Computed values

| formula | symmetry | system | theory | remark | maximum change in position of a host atom [Å] |
|---|---|---|---|---|---|
| Ga2 N1 P1 | R3m, no. 160 | neutral Li interstitial defect (Li_i), supercell of 28 atoms | DFT-PBEsol | - | 0.196 |
| TaWN2 | Pmm2 | neutral H interstitial, 24-atom cell | DFT (r2SCAN) | - | 0.074 |
| As1 Ga1 In1 Sb1 | Pmm2, no. 25 | neutral native As interstitial (As_i), supercell of 32 atoms | DFT-PBEsol | - | 1.238 |
| 2H-WSSe | P63mc, no. 186 | neutral native W interstitial (W_i), supercell of 24 atoms | r2SCAN+rVV10 | doubtful: the cells may differ in a second way, such as a distortion that only some of them made, so their differences needn't come from the stated change | 1.011 |
| ordered Sn0.5Si0.5O2 | Cmmm, no. 65 | neutral vacant O site (Vac_O) (3-fold site), supercell of 24 atoms | DFT-PBE | - | 0.235 |
| hexagonal pentatantalum trisilicide | - | neutral N interstitial defect (N_i), supercell of 32 atoms | DFT-PBE | - | 0.072 |
| chalcopyrite lithium indium telluride | - | neutral native Li interstitial (Li_i), supercell of 32 atoms | DFT (r2SCAN) | - | 0.281 |
| Na1 Sb1 Se1 Te1 | Pmn21, no. 31 | neutral native Se interstitial (Se_i), supercell of 32 atoms | PBE+D3(BJ) | - | 1.173 |
| LAO | I4/mcm, no. 140 | neutral F interstitial defect (F_i), supercell of 40 atoms | DFT-PBE | - | 1.308 |
| Hf3Zr2Se10 | P-3m1 | neutral H interstitial, 45-atom cell | PBE+D3(BJ) | - | 0.147 |
| Cd1 K1 Sb1 | P4/nmm, no. 129 | neutral native Sb interstitial (Sb_i), supercell of 48 atoms | DFT-PBEsol | doubtful: a reported test of magnetic order or of stability may not show what is said of it | 1.344 |
| fergusonite lanthanum niobate | - | neutral native Nb interstitial (Nb_i), supercell of 24 atoms | DFT-PBEsol | - | 0.312 |
| C1 Si7 | P-43m, no. 215 | neutral Cu interstitial defect (Cu_i), supercell of 32 atoms | DFT-PBE | - | 0.082 |
| K2Sb2HfS6 | P-3 | neutral Sb interstitial, 33-atom cell | DFT-PBEsol | - | 0.245 |
| Cd1 S4 Te1 Zn4 | Cm, no. 8 | neutral Cu interstitial defect (Cu_i), supercell of 30 atoms | DFT-PBE | - | 0.194 |
| ordered Ta1.5Nb0.5O5 | Pm, no. 6 | neutral vacant O site (Vac_O) (site 3 of 10), supercell of 28 atoms | DFT-PBE | - | 0.185 |
| ordered Mg0.75Zn0.25O | P4/mmm, no. 123 | neutral H interstitial defect (H_i), +1.6% biaxial strain in the (001) plane, 32-atom supercell | DFT-PBE | - | 0.324 |
| spinel hafnium(IV) nitride | - | neutral native Hf interstitial (Hf_i), supercell of 28 atoms | DFT-PBEsol | - | 0.533 |
| orthorhombic copper diselenide | - | neutral H interstitial defect (H_i), supercell of 24 atoms | DFT-PBEsol | - | 0.431 |
| Al1 Cr4 Cu1 S8 | F-43m, no. 216 | neutral C interstitial defect (C_i), supercell of 28 atoms | DFT-PBE | - | 0.901 |
| Cu2 Hf1 Sb4 Sr1 | P4mm, no. 99 | neutral O interstitial defect (O_i), supercell of 32 atoms | DFT-PBE | - | 0.424 |
| NbMo2CN2 | P-6m2 | neutral C interstitial, 24-atom cell | DFT-PBEsol | - | 0.718 |
| Ba2 O6 Sn1 Zr1 | P4/mmm, no. 123 | neutral native Ba interstitial (Ba_i), supercell of 30 atoms | DFT-PBE | - | 0.782 |
| LaY3O6 | P3m1 | neutral O interstitial, 30-atom cell | DFT (r2SCAN) | - | 0.766 |